1. β-trisilicon tetranitride, P incorporated on the Si sublattice neighboring Ge incorporated on the Si sublattice (P_Si–Ge_Si): DFT-r2SCAN (remark: Ge_Si–P_Si(-3) has rearranged away from the named sites; some electrons of Ge_Si–P_Si(-3) may be the host's own) metastable (-2/-3) defect level above the top of the valence band 4.07 eV
2. ordered Hf0.5Zr0.5O2 in Pc, O vacancy neighboring Ta incorporated on the Hf sublattice (V_O–Ta_Hf), long-range-ordered alloy: DFT-r2SCAN metastable (+3/+2) defect level above the top of the valence band 2.82 eV, metastable (+2/+1) defect level above the top of the valence band 2.70 eV, metastable (-3/-4) defect level above the top of the valence band 4.67 eV
3. zinc-blende CdTe in F-43m, Ag on Cd's site next to P on Te's site: DFT-r2SCAN (remark: a lower state of Ag_Cd–P_Te(+1) may be missing) metastable (+2/+1) defect level above the top of the valence band -0.11 eV
4. monoclinic HfO2 in P21/c, Al on Hf's site next to N on O's site: DFT-HSE06 metastable (+2/+1) defect level above the top of the valence band 2.63 eV, metastable (+2/+1) defect level below the bottom of the conduction band 3.06 eV, metastable (+1/0) defect level above the top of the valence band 2.33 eV, metastable donor ionization energy (+1/0) 3.36 eV, metastable acceptor ionization energy (0/-1) 2.36 eV, metastable (0/-1) defect level below the bottom of the conduction band 3.32 eV
5. AlN (aluminium nitride), N interstitial neighboring Si incorporated on the Al sublattice (N_i–Si_Al): DFT-r2SCAN (remark: the host may rearrange around Si_Al–N_i(-2)) metastable (-1/-2) defect level above the top of the valence band 3.30 eV
6. α-quartz silicon(IV) oxide in P3221, C incorporated on the O sublattice neighboring C incorporated on the O sublattice (C_O–C_O): DFT-r2SCAN (remark: C_O–C_O(-4) may not be converged) metastable (-3/-4) defect level above the top of the valence band 5.99 eV
7. anatase TiO2 in I41/amd, N on O's site next to interstitial H: DFT-HSE06 (remark: the host may rearrange around N_O–H_i(+8); N_O–H_i(+8) may not be converged) metastable (+8/+7) defect level above the top of the valence band 1.76 eV, metastable (+8/+7) defect level below the bottom of the conduction band 1.89 eV
8. theta-aluminum(III) oxide in C2/m, O vacancy neighboring Ga incorporated on the Al sublattice (V_O–Ga_Al): DFT-HSE06 (remark: Ga_Al–v_O(+2) has rearranged away from the named sites) metastable (+2/+1) defect level above the top of the valence band 2.86 eV, metastable (+2/+1) defect level below the bottom of the conduction band 3.70 eV
9. c-boron nitride, S incorporated on the N sublattice neighboring S incorporated on the N sublattice (S_N–S_N): DFT-r2SCAN metastable (+2/+1) defect level above the top of the valence band 4.49 eV, metastable (+1/0) defect level above the top of the valence band 4.58 eV
10. cuprite (red copper oxide), Mg incorporated on the Cu sublattice neighboring Mg incorporated on the Cu sublattice (Mg_Cu–Mg_Cu): DFT-r2SCAN (remark: the host may rearrange around Mg_Cu–Mg_Cu(0)) metastable (+1/0) defect level above the top of the valence band 0.06 eV
11. GaN (gallium mononitride), F interstitial neighboring As incorporated on the N sublattice (F_i–As_N): DFT-HSE06 (remark: As_N–F_i can rearrange into a lower defect; the host may rearrange around As_N–F_i(+3)) metastable (+3/+2) defect level above the top of the valence band 1.05 eV, metastable (+3/+2) defect level below the bottom of the conduction band 2.15 eV
12. sinoite (disilicon dinitride oxide), H interstitial neighboring Al incorporated on the Si sublattice (H_i–Al_Si): DFT-r2SCAN metastable acceptor ionization energy (0/-1) 4.78 eV, metastable (-1/-2) defect level above the top of the valence band 3.30 eV
13. cubic yttrium sesquioxide in Ia-3, Y vacancy (V_Y): PBE0 metastable acceptor ionization energy (0/-1) 2.43 eV, metastable (-1/-2) defect level above the top of the valence band 2.13 eV, metastable (-2/-3) defect level above the top of the valence band 1.96 eV
14. monoclinic zirconium(IV) oxide, Ta incorporated on the Zr sublattice neighboring Si incorporated on the Zr sublattice (Ta_Zr–Si_Zr): DFT-HSE06 metastable (+1/0) defect level above the top of the valence band 4.73 eV, metastable donor ionization energy (+1/0) 0.48 eV, metastable acceptor ionization energy (0/-1) 4.65 eV, metastable (0/-1) defect level below the bottom of the conduction band 0.55 eV
15. zinc-blende Si0.5Ge0.5 in F-43m, F interstitial (F_i), long-range-ordered alloy: DFT-HSE06 (remark: F_i(+1) can rearrange into a lower defect; F_i can rearrange into a lower defect) metastable (+1/0) defect level above the top of the valence band 0.83 eV, metastable donor ionization energy (+1/0) 0.26 eV
16. hexagonal lanthanum sesquioxide in P-3m1, La vacancy neighboring Zr incorporated on the La sublattice (V_La–Zr_La): DFT-r2SCAN metastable (-1/-2) defect level above the top of the valence band 0.40 eV
17. HfSiO4 (hafnium(IV) silicate) in I41/amd, N incorporated on the O sublattice (N_O): DFT-HSE06 metastable (+4/+3) defect level above the top of the valence band 1.27 eV, metastable (+4/+3) defect level below the bottom of the conduction band 5.97 eV, metastable (+3/+2) defect level above the top of the valence band 0.61 eV, metastable (+3/+2) defect level below the bottom of the conduction band 6.63 eV
18. InGaZnO4 in P2/m, N on O's site next to W on In's site, an ordered alloy: DFT-HSE06 (remark: N_O–W_In(+5) is lower with its parts further apart; the host may rearrange around N_O–W_In(+5); N_O–W_In(+5) may not be converged) metastable (+6/+5) defect level above the top of the valence band 0.02 eV, metastable (+6/+5) defect level below the bottom of the conduction band 2.96 eV, metastable (+5/+4) defect level above the top of the valence band 0.48 eV, metastable (+5/+4) defect level below the bottom of the conduction band 2.50 eV
19. beta-Ga2O3 in C2/m, N on O's site next to Zn on Ga's site: DFT-HSE06 (remark: N_O–Zn_Ga(+6) is lower with its parts further apart; N_O–Zn_Ga(+6) may not be converged) metastable (+6/+5) defect level above the top of the valence band 0.60 eV, metastable (+6/+5) defect level below the bottom of the conduction band 3.59 eV
20. InP (indium monophosphide), P vacancy neighboring Be incorporated on the In sublattice (V_P–Be_In): DFT-r2SCAN metastable (+2/+1) defect level above the top of the valence band 0.43 eV, metastable (+1/0) defect level above the top of the valence band 0.00 eV
21. ZnTe (zinc telluride), Zn vacancy neighboring the Te vacancy (V_Zn–V_Te): DFT-HSE06 metastable acceptor ionization energy (0/-1) 2.13 eV, metastable (0/-1) defect level below the bottom of the conduction band 0.10 eV, metastable (-1/-2) defect level above the top of the valence band 1.04 eV, metastable (-1/-2) defect level below the bottom of the conduction band 1.19 eV
22. cassiterite (tin(IV) oxide), O vacancy neighboring N incorporated on the O sublattice (V_O–N_O): DFT-HSE06 (remark: N_O–v_O(+6) may not be converged; the host may rearrange around N_O–v_O(+6)) metastable (+6/+5) defect level above the top of the valence band 0.37 eV, metastable (+6/+5) defect level below the bottom of the conduction band 2.47 eV
23. rutile germanium(IV) oxide, N incorporated on the O sublattice neighboring F incorporated on the O sublattice (N_O–F_O): PBE0 (remark: F_O–N_O(+6) may not be converged; the host may rearrange around F_O–N_O(+6)) metastable (+6/+5) defect level above the top of the valence band 0.45 eV
24. bixbyite diindium trioxide, W incorporated on the In sublattice neighboring C incorporated on the O sublattice (W_In–C_O): DFT-r2SCAN (remark: a level of C_O–W_In may be missing) metastable (+4/+3) defect level above the top of the valence band 0.42 eV, metastable (+3/+2) defect level above the top of the valence band 1.16 eV, metastable (+2/+1) defect level above the top of the valence band 0.84 eV